First-principles data

[DFT-PBEsol] PbSnSe2(100) slab [P4/nmm], slab thickness = 8.7 Å: calculated minimum direct band gap = 0.845 eV
[PBE+D4] GaInO3 [R-3], (0001) surface, 14.1 Å film: calculated minimum direct band gap = 1.786 eV; vs experimental value: bulk GaInO3 (β-Ga2O3 type, C2/m): band gap 3.3 eV (approximate)
[PBE0@PBE] YF3 [P-3m1], (10-10) surface, 17.0 Å film: calculated minimum direct band gap = 10.23 eV
[DFT (LDA)] lanthanum orthotantalate [C2/c]: calculated minimum direct band gap = 4.073 eV